First-principles data

Within r2SCAN on HSE06 geometries, vanadium at an interstitial site in silicon (charge 0, spin 5/2, about Td symmetry, nucleus: Si with 4 Si at 2.31 to 2.41 Å and 1 V at 2.49 Å, 2.49 Å from the atom with the most spin, mean of 4 alike) (remark: the ground state is unsure) is found to have an atomic spin population (Voronoi partitioning) of 0.165 electrons.